DFT results

When a neutral Hf interstitial in Hf2ZrTiO8 (P-42m) (24-atom cell, from the pure elements) is calculated with SevenNet-0 (machine-learned potential), the formation energy is 3.08 eV.